Calculated properties

| formula | case | theory | remark | ¹⁷O quadrupolar coupling constant C_Q [MHz] |
|---|---|---|---|---|
| amorphous In-Ga oxide (In:Ga = 1:5) | O atom (bonded to 1 In and 2 Ga at 1.81 to 2.11 Å), defect-free, quenched sample 3 | r²SCAN with semicore states | such values missed their lab check; a learned potential made the glass | 5.03 |